First-principles data

formula  system  method  remark  (-1/+1) transition level below the conduction band [eV]
low-density amorphous InGaZnO<sub>4</sub> (5.53 g/cm³) with one O atom replaced by N  O position, pre-defect bond distances (Å): 1.82 (Zn), 1.90 (Ga), 2.21 (In), 2.49 (In)  HSE06 (relaxed in HSE06)  a learned potential made the glass; not checked against measurements, and a related check on crystals missed; the RPA puts such levels lower in energy; one site in one model  1.52
F-for-O substitution in amorphous Ga-Zn oxide with 1 Ga to every 1 Zn  oxygen site, original nearest neighbors: Ga 1.91 Å, Zn 1.98 Å, Zn 2.00 Å, Zn 2.02 Å  HSE06  a learned potential made the glass; not checked against measurements; one site in one model  -0.70